crystal & symmetry & system & method & remark & overall reaction energy per atom removed [eV] \\
\hline
fluorinated β-Ga2O3(010), with 11.6 F per nm² & - & reaction Ga* + 3 F* + 2 pyridine(g) → Ga vacancy + GaF3(py)2(g) (py = pyridine) at a top Ga atom (originally bonded to 3 F and 2 O), 1.37 nm² cell & ωB97M-V//r²SCAN+rVV10 & not checked against measurements; the surface is metastable, as it has a lower form & 2.24 \\
α-AlF3(01-12) carrying one AlF3 adspecies & - & reaction Al* + 3 F* + 2 Zn(C2H5)2(g) → AlF(C2H5)2(g) + 2 ZnF(C2H5)(g) at the added Al atom (originally bonded to 5 F), 1.92 nm² cell & ωB97M-V//r²SCAN+rVV10 & r2SCAN+rVV10 missed its lab check on which materials etch & 4.67 \\
Cu2O in its bulk form & Pn-3m & etch reaction 1/2 Cu2O(s) + CH3OH(g) → Cu(OCH3)(g) + 0.5 H2O(g) & rev-vdW-DF2//r²SCAN+rVV10 & only r2SCAN+rVV10 has a lab check's verdict & 2.74 \\
β-ZrF4(100) & - & reaction Zr* + 4 F* + 3 C2H6(g) → Zr vacancy + ZrF(C2H5)3(g) + 3 HF(g) at a top Zr atom (originally bonded to 6 F), 1.54 nm² cell & ωB97M-V//r²SCAN+rVV10 & r2SCAN+rVV10 missed its lab check on which materials etch & 11.01 \\
LaF3 in its bulk form & P-3c1 & etch reaction LaF3(s) + 2 PMe3(g) → LaF3(PMe3)2(g) & ωB97M-V//r²SCAN+rVV10 & only r2SCAN+rVV10 has a lab check's verdict & 3.16 \\
Al2O3 in its bulk form & R-3c & etch reaction 1/2 Al2O3(s) + 3 Hacac(g) → Al(acac)3(g) + 1.5 H2O(g) & r²SCAN+rVV10 & - & -0.31 \\
a-HfO2 surface, F surface density 6.7 nm⁻² & - & reaction Hf* + 4 F* + 2 SiCl4(g) → Hf vacancy + HfF2Cl2(g) + 2 SiFCl3(g) at a top Hf atom (originally bonded to 5 F and 1 O), 1.19 nm² cell & RPBE//r²SCAN+rVV10 & r2SCAN+rVV10 missed its lab check on which materials etch; one patch of a glass that a learned potential made; the surface is metastable, as it has a lower form & 1.03 \\
fluorinated (10-10)-oriented wurtzite ZnO, fluorine areal density 11.9×10¹⁴ cm⁻² & - & reaction Zn* + 2 F* + SiH4(g) → Zn vacancy + ZnHF(g) + SiH3F(g) at a top Zn atom (originally bonded to 4 F and 1 O), 1.34 nm² cell & HSE06-D3(BJ)//r²SCAN+rVV10 & r2SCAN+rVV10 missed its lab check on which materials etch; the surface is metastable, as it has a lower form & 1.74 \\
GaF3 in its bulk form & R-3c & etch reaction GaF3(s) + CH3OH(g) → GaF2(OCH3)(g) + HF(g) & RPBE//r²SCAN+rVV10 & only r2SCAN+rVV10 has a lab check's verdict & 1.39 \\
InF3 in its bulk form & R-3c & etch reaction InF3(s) + 2 CH4(g) → InF(CH3)2(g) + 2 HF(g) & HSE06-D3(BJ)//r²SCAN+rVV10 & only r2SCAN+rVV10 has a lab check's verdict & 4.42 \\
amorphous HfF4 & - & reaction Hf* + 4 F* + 4 HI(g) → Hf vacancy + HfI4(g) + 4 HF(g) at a top Hf atom (originally bonded to 6 F), 1.39 nm² cell & ωB97M-V//r²SCAN+rVV10 & r2SCAN+rVV10 missed its lab check on which materials etch; one site of one small amorphous model & 4.42 \\
MgCl2 (10-14) surface & - & reaction Mg* + 2 Cl* + 2 CH3OH(g) → Mg vacancy + Mg(OCH3)2(g) + 2 HCl(g) at a top Mg atom (originally bonded to 5 Cl), 1.56 nm² cell & ωB97M-V//r²SCAN+rVV10 & r2SCAN+rVV10 missed its lab check on which materials etch & 5.15 \\